Simulation summary

Bi6TeSe5 [P3m1, #156]; HSE06; calculated band gap Eg 0.00 eV